DFT results

the Nb-V-Al compound Nb2V3Al (R-3m, no. 166) (-2.4% (11-20) biaxial strain) was studied in r2SCAN, where its calculated band gap equals 0.00 eV.
Ta2CrIr (P4/mmm) was studied in optB88-vdW, where its density of states within about 0.2 eV of the Fermi level equals 0.703 states/eV per atom and its mean Fermi velocity equals 3.826 10⁵ m/s.